{"compound": "Li2CuS2", "space_group": "P-4m2", "system": "neutral Cu-on-Li antisite (site 1 of 2), under -1.5% of biaxial strain in the (001) plane (on the ordered crystal's own axes), 30-atom cell", "method": "PBE", "average outward relaxation of the first-neighbor shell around the defect [Å]": -0.096, "maximum host-atom displacement [Å]": 0.106}
{"compound": "LuCu5", "space_group": "F-43m, #216", "system": "neutral Cu vacancy (16-fold site), calculated in a cell of 24 atoms", "method": "r2SCAN", "average outward relaxation of the first-neighbor shell around the defect [Å]": 0.024, "maximum host-atom displacement [Å]": 0.032}
{"compound": "NaCl-type InTe", "system": "neutral In vacancy, calculated in a cell of 32 atoms", "method": "PBEsol", "average outward relaxation of the first-neighbor shell around the defect [Å]": 0.015, "maximum host-atom displacement [Å]": 0.032}
{"compound": "In2Al2P3Bi", "space_group": "Pm, #6", "system": "neutral Bi-on-In antisite (next to 1 Bi and 3 P), calculated in a cell of 32 atoms", "method": "r2SCAN", "average outward relaxation of the first-neighbor shell around the defect [Å]": 0.191, "maximum host-atom displacement [Å]": 0.251}
{"compound": "Sr2RuNbO6", "space_group": "I4/m, #87", "system": "neutral O vacancy (6-fold site), calculated in a cell of 30 atoms", "method": "PBE", "average outward relaxation of the first-neighbor shell around the defect [Å]": -0.078, "maximum host-atom displacement [Å]": 0.207}
{"compound": "TiNbO4", "space_group": "P-42_1m, #113", "system": "neutral Ti vacancy, calculated in a cell of 24 atoms", "method": "LDA", "average outward relaxation of the first-neighbor shell around the defect [Å]": 0.153, "maximum host-atom displacement [Å]": 0.197}
{"compound": "InN", "space_group": "F-43m, #216", "system": "neutral N vacancy, calculated in a cell of 32 atoms", "method": "r2SCAN", "average outward relaxation of the first-neighbor shell around the defect [Å]": -0.040, "maximum host-atom displacement [Å]": 0.040}
{"compound": "ordered Zr0.25Ti0.75O2", "space_group": "Pm, #6", "system": "neutral O vacancy (site 6 of 8), calculated in a cell of 24 atoms", "method": "PBEsol", "average outward relaxation of the first-neighbor shell around the defect [Å]": -0.117, "maximum host-atom displacement [Å]": 0.403}
{"compound": "CuGaS2", "space_group": "Pmn2_1, #31", "system": "neutral Cu vacancy, calculated in a cell of 32 atoms", "method": "r2SCAN", "average outward relaxation of the first-neighbor shell around the defect [Å]": -0.054, "maximum host-atom displacement [Å]": 0.108}
{"compound": "WMoSSe3", "space_group": "P3m1", "system": "neutral Se vacancy (site 3 of 3), 24-atom cell", "method": "rVV10", "average outward relaxation of the first-neighbor shell around the defect [Å]": -0.032, "maximum host-atom displacement [Å]": 0.041}
{"compound": "Mo4S3Te5", "space_group": "Cm", "system": "neutral Te vacancy (site 2 of 5), 24-atom cell", "method": "r2SCAN+rVV10", "average outward relaxation of the first-neighbor shell around the defect [Å]": -0.070, "maximum host-atom displacement [Å]": 0.084}
{"compound": "NbSiC2", "space_group": "P6_3mc, #186", "system": "neutral Nb vacancy, calculated in a cell of 32 atoms", "method": "r2SCAN", "average outward relaxation of the first-neighbor shell around the defect [Å]": 0.113, "maximum host-atom displacement [Å]": 0.329}
{"compound": "In2Al3As5", "space_group": "C2", "system": "neutral As vacancy (site 3 of 3), 40-atom cell", "method": "PBE", "average outward relaxation of the first-neighbor shell around the defect [Å]": -0.178, "maximum host-atom displacement [Å]": 1.012}
{"compound": "BiSc3Se2Te3S", "system": "neutral Sc vacancy (next to 3 Se and 3 Te) in a sheet, calculated in a cell of 20 atoms", "method": "PBE", "remark": "doubtful: the cell, or its vacuum, may be too small for this result", "average outward relaxation of the first-neighbor shell around the defect [Å]": 0.266, "maximum host-atom displacement [Å]": 0.654}
{"compound": "InAlNSb", "space_group": "P3m1, #156", "system": "neutral Al vacancy, calculated in a cell of 36 atoms", "method": "PBEsol", "average outward relaxation of the first-neighbor shell around the defect [Å]": 0.034, "maximum host-atom displacement [Å]": 0.441}
{"compound": "ThO2", "space_group": "Pnma, #62", "system": "neutral O vacancy (3-fold site), calculated in a cell of 24 atoms", "method": "r2SCAN", "average outward relaxation of the first-neighbor shell around the defect [Å]": 0.054, "maximum host-atom displacement [Å]": 0.077}
{"compound": "β-Si3N4", "system": "neutral N vacancy (site 2 of 2), calculated in a cell of 28 atoms", "method": "PBEsol", "average outward relaxation of the first-neighbor shell around the defect [Å]": -0.098, "maximum host-atom displacement [Å]": 0.100}
{"compound": "NaSn2", "space_group": "C2/m, #12", "system": "neutral Sn vacancy (site 5 of 5), calculated in a cell of 24 atoms", "method": "PBEsol", "average outward relaxation of the first-neighbor shell around the defect [Å]": -0.234, "maximum host-atom displacement [Å]": 1.018}
{"compound": "ScAl2As3", "space_group": "P-6m2, #187", "system": "neutral As vacancy (next to 6 Al), calculated in a cell of 24 atoms", "method": "PBEsol", "average outward relaxation of the first-neighbor shell around the defect [Å]": 0.110, "maximum host-atom displacement [Å]": 0.110}
{"compound": "D023 ZrAl3", "system": "neutral Al vacancy (site 3 of 3), calculated in a cell of 40 atoms", "method": "r2SCAN", "average outward relaxation of the first-neighbor shell around the defect [Å]": -0.008, "maximum host-atom displacement [Å]": 0.052}
{"compound": "HfCoNiSi2", "space_group": "C2/m, #12", "system": "neutral Hf vacancy, calculated in a cell of 30 atoms", "method": "r2SCAN", "average outward relaxation of the first-neighbor shell around the defect [Å]": -0.002, "maximum host-atom displacement [Å]": 0.079}
{"compound": "LaPdCu4", "space_group": "R3m, #160", "system": "neutral Cu vacancy (11-fold site), calculated in a cell of 24 atoms", "method": "PBEsol", "average outward relaxation of the first-neighbor shell around the defect [Å]": 0.009, "maximum host-atom displacement [Å]": 0.183}
{"compound": "ordered AlP0.5As0.5", "space_group": "Cm, #8", "system": "neutral Al vacancy (site 1 of 6), calculated in a cell of 48 atoms", "method": "PBEsol", "average outward relaxation of the first-neighbor shell around the defect [Å]": -0.163, "maximum host-atom displacement [Å]": 0.403}
{"compound": "Ti2CoNiSi2", "space_group": "Pmn2_1, #31", "system": "neutral Si vacancy (next to 1 Co, 3 Ni and 5 Ti), calculated in a cell of 24 atoms", "method": "PBE", "average outward relaxation of the first-neighbor shell around the defect [Å]": -0.067, "maximum host-atom displacement [Å]": 0.176}
{"compound": "CsCl-type MnZn", "system": "neutral Mn vacancy, calculated in a cell of 32 atoms", "method": "PBE", "average outward relaxation of the first-neighbor shell around the defect [Å]": -0.166, "maximum host-atom displacement [Å]": 0.166}
{"compound": "Sc5Ta5Ge6", "space_group": "Pm, #6", "system": "neutral Ta vacancy (site 1 of 4), calculated in a cell of 32 atoms", "method": "r2SCAN", "average outward relaxation of the first-neighbor shell around the defect [Å]": -0.065, "maximum host-atom displacement [Å]": 0.162}
{"compound": "ordered Ga0.5Al0.5Bi", "space_group": "P-4m2, #115", "system": "neutral Al vacancy, calculated in a cell of 32 atoms", "method": "PBE", "average outward relaxation of the first-neighbor shell around the defect [Å]": -0.388, "maximum host-atom displacement [Å]": 0.389}
{"compound": "SnSi7", "space_group": "P-43m", "system": "neutral Sn vacancy, 32-atom cell", "method": "PBE", "average outward relaxation of the first-neighbor shell around the defect [Å]": -0.264, "maximum host-atom displacement [Å]": 0.264}
{"compound": "ordered Hf0.5Ti0.5O2", "space_group": "P2_1, #4", "system": "neutral Ti vacancy, calculated in a cell of 24 atoms", "method": "PBEsol", "average outward relaxation of the first-neighbor shell around the defect [Å]": 0.187, "maximum host-atom displacement [Å]": 0.339}
{"compound": "ordered Mg0.25Cd0.5Zn0.25O", "space_group": "P3m1, #156", "system": "neutral O vacancy (next to 4 Cd), calculated in a cell of 32 atoms", "method": "PBEsol", "average outward relaxation of the first-neighbor shell around the defect [Å]": -0.264, "maximum host-atom displacement [Å]": 0.267}
{"compound": "Al3Ta3N8", "space_group": "Pm", "system": "neutral Al vacancy (site 3 of 3), 42-atom cell", "method": "PBEsol", "average outward relaxation of the first-neighbor shell around the defect [Å]": 0.248, "maximum host-atom displacement [Å]": 0.416}
{"compound": "KNaTe", "space_group": "Pnma, #62", "system": "neutral Te vacancy, calculated in a cell of 24 atoms", "method": "PBE", "average outward relaxation of the first-neighbor shell around the defect [Å]": -0.011, "maximum host-atom displacement [Å]": 0.137}